HfCl4 precursor or reactant on a dried a-SiO2 film surface with strained, exposed Si and 1.4 free OH/nm², coverage 0.69 per nm², intact
functional: HSE06-D3//r2SCAN+rVV10
remark: the same calculation in r2SCAN+rVV10 missed its lab check; one small patch, and a learned potential made the glass; the surface is metastable, as it has a lower form; at best metastable, as a reacted form is lower in r2SCAN+rVV10
adsorption energy (negative if bound): -1.35 eV

NH3 adsorbed on bare amorphous Al2O3, coverage 0.90 per nm², intact
functional: HSE06-D3//r2SCAN+rVV10
remark: not checked against measurements; one small patch, and a learned potential made the glass
adsorption energy (negative if bound): -1.56 eV